crystal & case & method & remark & Marcus activation energy for hole capture by the defect in charge state -2 [eV] \\
\hline
m-hafnium dioxide & H-N pair (Hᵢ–Nᵢ), net magnetization 1 μB (q = -1), 0 μB (q = -2), metastable geometry for q = -2 & HSE06 & one charge is never the lowest (negative U); the same atoms are lower as another defect; the host also self-traps holes; such barriers missed their lab check, and real ones can be far lower & 0.22 \\